Computed values

Q: What does PET-MAD-S 1.6 (machine-learned potential) give for rhombohedral YScN2 [R-3m]?
A: The formation energy is -2.06 eV/atom.